First-principles data

* interstitial F at the Σ3 (111)[1-10] symmetric tilt grain boundary in CsCl-type IrAl, one solute atom per 0.62 nm²: DFT (PBEsol) (remark: not checked against measurements) segregation energy for the energetically preferred site, interstitial solute in bulk IrAl as reference (negative = stable segregation) -2.87 eV
* β-Si3N4(0001) with 6.0 NH2/nm² and 6.0 NH/nm², band of the Si-N stretch of NH2 bonded to Si (mixed with the motion of the slab's own bonds; one mode per cell) at the reacting site before the step N-H* + SiH2I2 → N-SiH2I* + HI, 1.5 nm² cell: DFT (PBEsol) (remark: not checked against measurements; rough, from few k-points) IR intensity per cell summed over both in-plane directions 160 km/mol
* Ag at the Σ13 (320)[001] symmetric tilt grain boundary in fcc Cu, 1.45 solute atoms per nm²: DFT (PBEsol) (remark: the same calculation in r2SCAN missed its lab check) minimum segregation energy over all sites, relative to the most stable bulk Cu site (negative if bound) -0.65 eV
* HfO2(-111) (monoclinic, clean surface), surface Hf atom (bonded to 6 O, and to O of the adsorbate; 0.9 Å below the adsorbate-free surface's top heavy atom; one of 3 alike) beside intact adsorbed Mo(CO)6, coverage 0.76 per nm²: r2SCAN on r2SCAN+rVV10 geometries Bader atomic charge q(Hf) in the electronic ground state 2.67 e, final-state Bader charge of Hf, including the core-hole charge 2.78 e, range (max − min) of Hf 4f7/2 shifts over like atoms in the initial-state approximation 0.34 eV